First-principles data

Crystal  Symmetry  Theory  Result
monoclinic La3FeZn  C2/m  r2SCAN  total magnetic moment per atom 0.00 μ_B/atom
orthorhombic NaFe(TeO3)2  Pbca  r2SCAN+U  E_above_hull 0.0 meV per atom; theoretical density 5.14 g cm⁻³; E_form (SOC) -1.470 eV/atom
rhombohedral Na3LiPu3S8  R-3m  r2SCAN  E_form -1.65 eV/atom
tetragonal Ta4VRu3  P4/mmm  r2SCAN  rigidity modulus 98.6 GPa; tensile modulus 263 GPa; Poisson's ratio 0.33; theoretical density 14.4 g cm⁻³; hydrostatic bulk modulus 260 GPa; elastic anisotropy index Aᵁ 0.11
orthorhombic CaZn2WN4  Pmn2_1  r2SCAN  n-type DOS effective mass 0.90 m_e; effective density of states in the conduction band at 300 K 2.1e+19 cm⁻³; gap to the next-higher conduction band 0.78 eV; valence-band hole effective mass 1.5 m_e; valence-band density-of-states effective mass 1.7 m_e; valence-band effective DOS at 300 K 5.6e+19 cm⁻³
trigonal YSc3Al8  P3m1  r2SCAN  E_form -0.53 eV/atom
orthorhombic MgHf5Zn6  Immm  r2SCAN  reflectance at a wavelength of 450 nm 54 %; reflectance at a wavelength of 550 nm 55 %; reflectance at a wavelength of 633 nm 54 %; reflectance at a wavelength of 650 nm 54 %
tetragonal Sc12TiIn3  P4/mmm  r2SCAN  Sc 3d projected DOS at the Fermi level (states/eV per Sc atom) 0.71; Ti 3d projected DOS at the Fermi level (states/eV per Ti atom) 0.67; In 5s projected DOS at the Fermi level (states/eV per In atom) 0.005; In 5p projected DOS at the Fermi level (states/eV per In atom) 0.19